DFT results

We ran WC on W2IrPt (Pmmm) and found that its formation energy is -0.3 eV atom⁻¹.
We ran PET-OMat-S (machine-learned potential) on Al6 Ga2 Gd1 La1 (Amm2) and found that its formation energy is -0.4 eV atom⁻¹.
We ran DFT-LDA on Ca1 F8 Hg3 (Pm3̄m) (remark: doubtful) and found that its reciprocal of the direction-averaged inverse hole effective mass is 2.329 mₑ.
We ran OFR2 on Cd4ZnSe5 (R-3m) (on the lattice of Mg4ZnSe5) and found that its average DOS within approximately ±0.2 eV of the Fermi level is 0.258 states/eV per atom.
When Bi2 S2 Te1 (C2/m) (+1.5% [100] uniaxial strain, lateral dimensions fixed) is calculated with HSE06+D3(BJ), the theoretical Eg^dir is 1.708 eV, the strain energy is 1.792 meV atom⁻¹ and the tension-positive uniaxial stress is 1.369 GPa.
When Al3 As1 P2 (I4̄m2) is calculated with DFT-LDA, the V/N is 21 Å³ per atom.
We ran HSE on Sn2AlNbO6 (Pmm2) (on the lattice of Pb2AlNbO6) and found that its theoretical electronic band gap is 2.3 eV.
When ScGaAl2N4 (Pmm2) is calculated with mBEEF, the average electron effective mass is 0.57 mₑ.